Simulation summary

Crystal & System & Theory & Remark & Result \\
\hline
TiN(111), with a full layer of O in the places of the next N, and H on one O in three & (benzene)(1,3-cyclohexadiene)ruthenium adsorbed, 0.93 nm² cell & transition-state theory on rev-vdW-DF2//r2SCAN+rVV10 & not checked against measurements & Arrhenius activation energy for molecular desorption (250 °C) 0.70 eV; lg(k$_{des}$/s⁻¹), molecular desorption, T = 150 °C 9.2; lg(k$_{des}$/s⁻¹), molecular desorption, T = 250 °C 10.8; lg(k$_{des}$/s⁻¹), molecular desorption, T = 350 °C 11.8; lg(k$_{des}$/s⁻¹), molecular desorption, T = 450 °C 12.6 \\
clean Mo(110) surface & H2 adsorbed on a full inhibitor layer of N,N-dimethylaniline (bound by PhNMe2 → C8H10N* + ½ H2; 2.0 per nm²), cell footprint 1.54 nm² & r2SCAN+rVV10 & - & shortest H–H distance between the molecule and the surface 2.34 Å; Bader charge of the adsorbate -0.01 e \\